Calculated properties

Within r2SCAN meta-GGA, In2Al2P3As (R3m) (+2% uniaxial strain along [0001]) (remark: doubtful) is found to have a static k value of 11.
SnSi2O6 (C2) was studied in r2SCAN+D3(BJ)-ATM, where its static k value equals 6.